DFT results

Y2Sc4Si3O2 [I4/mmm]; r2SCAN meta-GGA; avg. Im ε_inter for λ from 800 to 2500 nm: 17
Ca3YZn4 [P4/mmm]; r2SCAN meta-GGA; imaginary dielectric function ε2 (interband only) at 3 eV: 7.9; imaginary dielectric function ε2 (interband only) at 5 eV: 4.4
ScZnGaAl [Pmmm]; r2SCAN meta-GGA; formation energy: -0.48 eV per atom
YNiAuIn [F-43m]; r2SCAN meta-GGA; optical dielectric constant (real part, 633 nm): -8.6; imaginary permittivity ε″ at 633 nm: 12